lanthanum-doped wurtzite AlN (33.3% of cation sites), (0001) film, biaxial strain ε = +1%, one Al$_{32}$La$_{16}$N$_{48}$ quasirandom cell, no domain walls by r2SCAN+rVV10 => clamped-ion piezoelectric stress constant e33 -0.71 C m⁻², internal-strain contribution to the piezoelectric constant e33 1.96 C m⁻², clamped-ion elastic constant C33 331 GPa